First-principles data

compound	method	remark	distance to the nearest Cu atom (at the easiest hop's saddle) [Å]	height above the clean surface's outermost atom (at the easiest hop's saddle) [Å]	Bader charge (at the easiest hop's saddle) [e]	magnitude of its Hirshfeld spin moment (at the easiest hop's saddle) [μB]
lone Mo adatom on the Ni-alloyed Cu(111) surface, with Ni in 25% of top-layer sites	r2SCAN+rVV10	the added element's arrangement is assumed	2.55	2.06	0.43	4.25